Simulation summary

compound, space group, case, functional, E_vac − E_CBM [eV], expt.
cubic double perovskite Ba₂YNbO₆ (110), -, 8.9 Å thin film, DFT-r2SCAN, 2.78, -
trigonal ordered Mg₀.₅Zn₀.₅O (11-20), P3m1, 8.2 Å thin film, DFT-PBE, 3.67, -
monoclinic ordered Zr₀.₅Ti₀.₅S₂ (010), P2₁/m, 7.3 Å thin film, DFT-PBEsol, 5.07, -
hexagonal CdTe (10-10), -, 7.9 Å thin film, r²SCAN+D4, 3.76, CdTe (F-43m): electron affinity 4.28 eV (p-type)
wurtzite BN (10-10), -, 8.8 Å thin film, DFT-r2SCAN, 2.28, "BN (cubic, F-43m): electron affinity -0.3 eV"
S2 W1, -, "neutral S vacancy (V_S) in a sheet, periodic cell with 36 atoms", DFT-PBE, 4.37, -
trigonal ordered Cd₀.₅Zn₀.₅Te (11-20), P3m1, 8.8 Å thin film, DFT (LDA), 3.97, -
monoclinic Al1 B1 N2 (010), Cm, 4.0 Å thin film, DFT-PBE, 3.67, -
trigonal S1 Se2 Zn3 (11-20), P3m1, 4.0 Å thin film, DFT (LDA), 3.44, -
scheelite-type AgReO₄ (001), -, 5.7 Å thin film, SCAN, 5.15, -
rhombohedral Pb1 S2 Zn1 (11-20), R3m, 3.9 Å thin film, DFT-PBEsol, 3.38, -
beta-Ge₃N₄ (0001), P6₃/m, 7.7 Å thin film, HSE06@PBE, 4.75, -
ordered Cd₀.₅Hg₀.₅S, -, "slab cut parallel to the (11-20) plane, approx. thickness 8 Å, Te instead of the outermost S", DFT-HSE06, 3.70, -
Si (110), -, H-terminated 3.8 Å slab, DFT (LDA), 3.15, -
monoclinic ordered Ge₀.₈Si₀.₂ (100), C2/m, H-terminated 17.4 Å slab, HSE06@PBE, 3.59, -
In2GaAs2Sb, Imm2, "(010) surface, 6.5 Å film", DFT-PBE, 4.20, -